Calculated properties

Calculations on the (11-20) face of Cd₂PbSTe₂ (P3m1) (11.7 Å thick layer) with sX-LDA yield a computed minimum direct band gap of 1.900 eV.
With DFT-PBEsol, we obtain for Pb₃SnTi₁₂ (Imm2) an electronic density of states near the Fermi level (within about 0.4 eV) of 1.208 states/eV per atom, an arithmetic mean of the Voigt and Reuss shear moduli of 36.03 GPa, a Hill-averaged Young's modulus of 98.25 GPa, a highest zone-center phonon frequency of the computed cell of 272.6 cm^-1, a ΔH_mix relative to Ti₃Sn (Cmcm) and Ti₃Pb (Cmcm) of 0.437 meV atom⁻¹ and a Poisson's ratio from the Hill-averaged bulk and shear moduli of 0.363.
Calculations on substitutional mercury on the zinc site in AgAu₂CaZn₂ (P-3m1) (1 out of 12) with DFT-r2SCAN yield a cell parameter a of 4.494 Å, a lattice parameter c of 6.623 Å, an average distance from the impurity site to the 7 nearest atoms of 2.953 Å and a relative change in volume per atom of 0.926 %.
With r2SCAN+rVV10, we obtain for a neutral nickel vacancy (site 2 of 3) in Al₅CoCuNi₃ (P4mm) (supercell size: 40 atoms, reference: pure elements) (remark: doubtful: it includes the strain energy of another functional's geometry) an energy of formation of 1.21 eV.